We ran RPBE on r2SCAN geometries on a recoiling Te atom in Sb2Te3 (tetradymite structure, bonded to 6 Sb, 140-atom cell at 0 K, at r2SCAN+rVV10's lattice, kicked along [0.07 -1 0.93 0.13], 47° from pointing at a bonded neighbour, on a line that passes 1.9 Å from the Te atom 4.0 Å ahead, one trajectory after a recoil of 13.1 eV) (remark: not checked against measurements) and found that its max. PE over trajectory frames (perfect lattice taken as zero) is 8.96 eV. We ran RPBE on r2SCAN geometries on a lattice Si atom given an initial recoil energy in Si₂N₂O (disilicon dinitride oxide) (sinoite structure, c < b < a, PKA with 3 N and 1 O nearest neighbours, 200 atoms at 0 K, launch direction [-0.32 1 -0.84] lying 36° from the nearest bond, closest pass 1.0 Å to the O atom 3.6 Å ahead, a single trajectory at a recoil energy of 61.6 eV) (remark: not checked against measurements) and found that its max. PE over trajectory frames (perfect lattice taken as zero) is 42.37 eV. We ran HSE06 on r2SCAN geometries on a lattice O atom given an initial recoil energy in HfO₂ (hafnia) (baddeleyite-type monoclinic phase with a < b < c and β = 99°, 192-atom cell, T = 0 K, one run, primary knock-on atom bonded to 3 Hf, launched with 24.8 eV at ~3° off [001] and 69° from head-on with a bonded neighbour, aimed to miss the O atom 2.6 Å ahead by 1.0 Å) (remark: not checked against measurements; may be off, as a trajectory didn't conserve energy well) and found that its max. PE over trajectory frames (perfect lattice taken as zero) is 19.74 eV. We ran PBEsol on r2SCAN geometries on a lattice O atom given an initial recoil energy in InGaZnO₄ (IGZO) (layered, Ga/Zn ordered, cell edges b < a < c, bound to 1 Ga and 3 In, 182 atoms in the cell, 0 K, PKA direction some 3° off [001] (56° from the nearest bond direction), aimed 1.7 Å wide of the O atom 4.5 Å ahead, one 15.7 eV recoil trajectory) (remark: not checked against measurements; may be off, as a trajectory didn't conserve energy well) and found that its max. PE over trajectory frames (perfect lattice taken as zero) is 10.82 eV.